DFT results

Bi3Ga5O12 (space group Ia-3d, no. 230), H interstitial
functional: DD-RSH-CAM
ε(+1/-1) − Ev: 3.97 eV
Ec − ε(+1/-1): 1.19 eV

alpha-quartz silicon dioxide (space group P3_221, no. 154), C-on-O substitution complexed with a F interstitial
functional: r2SCAN meta-GGA
remark: C_O–F_i(-3) can rearrange into a lower defect; C_O–F_i(-3) may not be converged; C_O–F_i can rearrange into a lower defect
metastable ε(-2/-3) − Ev: 4.89 eV